LDA run on tetragonal BaZnCd6 (P4/mmm), -1% biaxial strain parallel to (110) finished: density of states within about 0.2 eV of the Fermi level = 0.446 states/eV per atom, energy relative to the unstrained cell = 1.161 meV/atom, mean in-plane stress, positive in tension = -0.826 GPa
HISS run on trigonal Ta3CrAl2C2 (P3m1), +3% biaxial strain parallel to (0001) finished: density of states within about 0.2 eV of the Fermi level = 0.203 states/eV per atom, energy relative to the unstrained cell = 18.69 meV/atom, mean in-plane stress, positive in tension = 7.849 GPa
GGA-PBEsol run on cubic RhPtAgAl (F-43m), at a pressure of 15 GPa finished: density of states within about 0.2 eV of the Fermi level = 0.587 states/eV per atom, mean Fermi velocity = 4.362 10⁵ m/s
HSE run on ZrTaSnS6 (Cm) finished: density of states within about 0.2 eV of the Fermi level = 0.202 states/eV per atom
GGA-PBEsol run on trigonal IrCo5Ni4 (P3m1) finished: density of states within about 0.2 eV of the Fermi level = 1.160 states/eV per atom, spin polarisation near the Fermi level = -49.65 %, largest spin moment on one atom = 1.703 μB
r2SCAN+D3(BJ) run on tetragonal Zr2GePTe2 (P-4m2), with the lattice vectors of Zr2GeAsTe2 finished: density of states within about 0.2 eV of the Fermi level = 0.297 states/eV per atom
WC run on tetragonal BaLaTi2S5 (P4/mmm) finished: density of states within about 0.2 eV of the Fermi level = 0.434 states/eV per atom
r2SCAN+SOC run on orthorhombic HgBe2SeTe2 (C222) finished: density of states within about 0.2 eV of the Fermi level = 0.021 states/eV per atom
mBEEF run on orthorhombic Sc3SiS2 (Immm), +1% biaxial strain parallel to (001) finished: density of states within about 0.2 eV of the Fermi level = 0.294 states/eV per atom
LDA run on hexagonal Ta4SnC2Se (P-6m2) finished: density of states within about 0.2 eV of the Fermi level = 0.386 states/eV per atom
r2SCAN+SOC run on tetragonal YMn2Sn2 (I4/mmm) (remark: not the ground state) finished: density of states within about 0.2 eV of the Fermi level = 0.383 states/eV per atom, largest spin moment on one atom = 3.958 μB, largest orbital moment on one atom, in size = 0.011 μB
LDA run on tetragonal NbW7 (P4/mmm), under uniaxial strain of +3.6% in the [110] direction finished: density of states within about 0.2 eV of the Fermi level = 0.401 states/eV per atom
r2SCAN+SOC run on tetragonal W3Pd2 (I4/mmm), +3% biaxial strain parallel to (110) finished: density of states within about 0.2 eV of the Fermi level = 0.717 states/eV per atom
GAM run on orthorhombic CrFe3PtNi (Pmm2), at a pressure of 2.5 GPa (remark: doubtful) finished: density of states within about 0.2 eV of the Fermi level = 0.677 states/eV per atom, spin polarisation near the Fermi level = -20.33 %, largest spin moment on one atom = 2.915 μB
optB88-vdW run on monoclinic La2Mo2C3 (C2/m), +3% biaxial strain parallel to (100) (remark: doubtful: the average over energy may be far from the value at the Fermi level itself, and can even change the other way) finished: density of states within about 0.2 eV of the Fermi level = 0.450 states/eV per atom
r²SCAN run on trigonal Ti3MoAl2 (P-3m1), under uniaxial strain of -0.75% in the [0001] direction (remark: doubtful: the average over energy may be far from the value at the Fermi level itself, and can even change the other way) finished: density of states within about 0.2 eV of the Fermi level = 0.393 states/eV per atom
HSE run on BaGe2 (P6/mmm) finished: density of states within about 0.2 eV of the Fermi level = 0.472 states/eV per atom, elastic constant C11 = 41.30 GPa, elastic constant C12 = 65.85 GPa, elastic constant C13 = 20.24 GPa, elastic constant C33 = 70.65 GPa, elastic constant C44 = 32.07 GPa
r²SCAN run on tetragonal Mo4IrRhCu2 (P4/mmm), (001) biaxial strain, ε∥ = -4.5%, ε⊥ = 0 finished: density of states within about 0.2 eV of the Fermi level = 0.891 states/eV per atom, energy relative to the unstrained cell = 119.0 meV/atom, mean in-plane stress, positive in tension = -33.81 GPa
v2-sregTM run on orthorhombic VIrRhCo (Pmmm), at a pressure of 2 GPa finished: density of states within about 0.2 eV of the Fermi level = 0.552 states/eV per atom, mean Fermi velocity = 4.305 10⁵ m/s
r²SCAN run on tetragonal CeLi2Au3 (P4/mmm) finished: density of states within about 0.2 eV of the Fermi level = 0.993 states/eV per atom
SCAN run on orthorhombic Ti2NbVSi4 (Pmmm) finished: density of states within about 0.2 eV of the Fermi level = 0.493 states/eV per atom
v2-sregTM run on PtNi4 (I4/m) finished: density of states within about 0.2 eV of the Fermi level = 1.270 states/eV per atom, spin polarisation near the Fermi level = -72.90 %, largest spin moment on one atom = 0.704 μB
HSE12s run on tetragonal Ba2PdCu3Ga4 (P-4m2) finished: density of states within about 0.2 eV of the Fermi level = 0.428 states/eV per atom
HSE run on tetragonal U2Co2Ga (P4/mbm) (remark: doubtful) finished: density of states within about 0.2 eV of the Fermi level = 0.498 states/eV per atom
r²SCAN run on trigonal Hg2ZnSb2 (P3m1), +1% biaxial strain parallel to (0001) finished: density of states within about 0.2 eV of the Fermi level = 0.391 states/eV per atom, energy relative to the unstrained cell = 1.241 meV/atom, mean in-plane stress, positive in tension = 0.802 GPa
HSE run on Zr3GaC (Cmcm) finished: density of states within about 0.2 eV of the Fermi level = 0.475 states/eV per atom
GGA-PBEsol run on monoclinic NiMn2S4 (C2/m) (remark: not the ground state) finished: density of states within about 0.2 eV of the Fermi level = 0.718 states/eV per atom, spin polarisation near the Fermi level = 7.15 %, largest spin moment on one atom = 1.038 μB
SOGGA run on trigonal HfCo2NiSi5 (P3m1), under uniaxial strain of +0.8% in the [0001] direction finished: density of states within about 0.2 eV of the Fermi level = 0.387 states/eV per atom, energy relative to the unstrained cell = 0.345 meV/atom, uniaxial stress, positive in tension = 1.323 GPa
PBEsol+SOC run on FeCu2Au (R-3m) finished: density of states within about 0.2 eV of the Fermi level = 0.635 states/eV per atom, largest spin moment on one atom = 2.610 μB, largest orbital moment on one atom, in size = 0.083 μB
WC run on tetragonal Au3Cu4Si (P4/mmm), at a pressure of 9 GPa finished: density of states within about 0.2 eV of the Fermi level = 0.296 states/eV per atom
PBEsol+SOC run on Ba2RhPdSn4 (Amm2), +3% biaxial strain in the (100) plane (remark: doubtful: the k-mesh, or the interpolation on it, may be too coarse) finished: density of states within about 0.2 eV of the Fermi level = 0.483 states/eV per atom
r²SCAN run on monoclinic ordered Sc2P0.5As0.5Bi (P2/m), -1% biaxial strain parallel to (010) finished: density of states within about 0.2 eV of the Fermi level = 0.204 states/eV per atom, energy relative to the unstrained cell = 2.346 meV/atom, mean in-plane stress, positive in tension = -1.595 GPa